Computed values

- zinc(II) oxide, zinc monovacancy, charge 0, spin 1, about Cs symmetry, nucleus: Zn with 4 O at 1.94 to 2.00 Å, 2.0 Å from the atom with the most spin, mean of 2 alike, the lower in isotropic coupling's size of 2 such: HSE06 ⁶⁷Zn quadrupolar coupling constant CQ 17.2 MHz, η 0.45, integrated spin magnetization in the atom's Voronoi volume 0.004 electrons, s-orbital spin population in the atom's PAW sphere -0.004 electrons, spin-up minus spin-down p occupation in the atom's PAW sphere -0.006 electrons, atomic d spin population ρd (PAW sphere) 0.015 electrons